hexagonal yttrium silver silicide YAgSi (P-62m, No. 189) was studied in PBEsol with the coupling to phonons, where its electronic heat capacity coefficient γ_el equals 1.29 mJ/(mol K²).

Within PBEsol with the coupling to phonons, hexagonal intermetallic BaIn5 (P6/mmm, No. 191) is found to have an electronic heat capacity coefficient γ_el of 14.63 mJ/(mol K²).